Calculated properties

crystal  symmetry  case  method  remark  result  measured
CoFe(1 0 0)  Cmmm  thickness t = 5.6 Å  DFT (PBE)  -  magnetic moment 2.3 μ_B/atom  -
Mg3ZnO4  P4/mmm  neutral H interstitial, under +1.6% of biaxial strain in the (001) plane, 32-atom cell, from the pure elements  LAK  doubtful: it includes the strain energy of another functional's geometry  formation enthalpy 3.6 eV  -
Li(0 0 1)  Fm-3m  thickness t = 17.2 Å  DFT-LDA  -  theoretical E_gap 0.0 eV  bulk Li (phase not stated): band gap = 0 eV (a metal, no gap)
GePt2Si(1 0 0)  Pmn2_1  thickness t = 5.5 Å  WC  doubtful: it includes the strain energy of another functional's geometry  surface energy σ 1.6 J/m²  -
NW  P-3m1  neutral H in an interstitial position, 36-atom supercell  DFT (PBEsol)  -  density of states N(E) averaged over approximately EF ± 0.4 eV 0.406 states/eV per atom  -
FeB-type HfSi  Pnma  (001) surface, 10.4 Å film  CHGNet 0.3.0 (machine-learned potential)  -  surface energy σ 1.4 J/m²  -
C8Nb3Si4Ta  I-4m2  -  DFT (PBEsol)  -  ΔEf 0.2 eV per atom  -
Ge2HgMg3Se8  C2  -  PET-OMat-S (machine-learned potential)  -  bulk modulus B 28 GPa  -
antifluorite K2O(1 1 0)  Fm-3m  thickness t = 9.0 Å  r²SCAN+D3(BJ)-ATM  -  surface energy σ 0.5 J/m²  -
I2Sr(0 0 1)  Pnma  thickness t = 4.3 Å  PBE0@PBE  -  theoretical direct band gap 5.248 eV  -
InSb3Se3Te3  R3m  substitutional Sn impurity at the Sb site (site 2 of 3), 8.33% Sn doping  r²SCAN+D3(BJ)  -  theoretical largest Eg near the Fermi energy 0.205 eV; theoretical electronic gap between occupied and empty levels 0.000 eV  -
BiInBr6  -  neutral Bi vacancy in a sheet, under +2.4% of biaxial strain in its plane, 32-atom cell, from the pure elements  DFT (PBEsol)  -  formation enthalpy 5.5 eV  -
monoclinic Ga2S3  Cc  -  DFT (PBE)  -  average distance from S to its 2 nearest neighbors 2.306 Å  -
TaNbSe8I  I422  -  DFT (PBEsol)  -  V/N 26 Å³/atom  -
AgAl  Pm  -  r2SCAN meta-GGA  -  density of states N(E) averaged over approximately EF ± 0.4 eV 0.294 states/eV per atom  -
CdCl4Mn  P2/m  atomically thin sheet, layer count 1  HSE06 hybrid DFT  -  maximum site-projected spin moment 4.579 μ_B  -
C2ScTa  P6_3/mmc  neutral Sc-on-Ta antisite defect, 32-atom supercell  DFT (PBEsol)  -  avg. 1NN radial relaxation around the defect (+ outward, − inward) 0.051 Å; greatest distance moved by any host atom 0.317 Å  -
Ru2GaP  P21  -  DFT (PBEsol)  -  ΔEf -0.5 eV per atom  -
GaSbSe2Te  Cm  atomically thin sheet, layer count 1  PBE+D3(BJ)  -  ΔEf -0.2 eV per atom  -
MoNb2S8W  Cm  -  PBE+D3(BJ)  -  V/N 18 Å³/atom  -
Cd2ClP(11-20)  R3m  thickness t = 4.3 Å  DFT (PBEsol)  -  electron affinity 3.7 eV  -
AlGaIn2O6  Pm  -  DFT (PBEsol)  -  reciprocal of the direction-averaged inverse hole effective mass 1.520 m_0; mixing energy relative to GaAl3O6 and GaIn3O6 in the Pm structure 88.07 meV atom⁻¹  -
MgCd4S4Te  I-4m2  (100) surface, 6.4 Å film  WC  -  E_vac − E_VBM 5.1 eV  -
Al2AsP  P-4m2  substitutional Se impurity at the P site, on 1 of 8 sublattice sites  TPSS  doubtful: it includes the strain energy of another functional's geometry  substitutional energy 0.7 eV  -
CdSe2Zn(11-20)  R3m  thickness t = 6.2 Å  DFT (PBEsol)  -  mean nearest-neighbour distance 2.451 Å; film thickness t from the outermost nuclear positions 4.646 Å; shortest interatomic contact 2.381 Å  -
Al6CoNiRu4  Cmmm  neutral Al monovacancy (8-fold site), 36-atom supercell  DFT (PBEsol)  doubtful  density of states N(E) averaged over approximately EF ± 0.4 eV 0.644 states/eV per atom; spin polarisation of the electronic states near the Fermi level -17.61 %  -
Ge5Si3  P3m1  substitutional Al impurity at the Ge site (site 2 of 5), on 1 of 20 sublattice sites  MACE-MPA-0 (machine-learned potential)  -  substitutional energy 0.3 eV  -
Cu2MoTi  Pmn2_1  -  DFT (PBEsol)  -  theoretical E_gap 0.0 eV  -
CSi2Sn  I-42d  -  DFT (PBEsol)  -  ΔEf 0.3 eV per atom  -
O6PbSnSrTi  F-43m  -  DFT (PBE)  -  ΔEf -2.3 eV per atom  -
H2Li2O5S  P2_1  -  RPBE  -  theoretical E_gap 6.2 eV  -
MgZn3O4  Cm  (010) surface, 4.9 Å film  PBE+D3  -  electron affinity 3.9 eV  -